1. Zn₁₁Gd₃ (Immm, orthorhombic): r2SCAN (remark: metallic, and in good metals electrons carry most of the heat) bulk/shear modulus ratio 2.06, speed of longitudinal sound waves 4.11 km/s, shear sound velocity 2.23 km/s, Debye-averaged speed of sound 2.49 km/s, θ_D 285 K, minimum lattice thermal conductivity 0.70 W m⁻¹ K⁻¹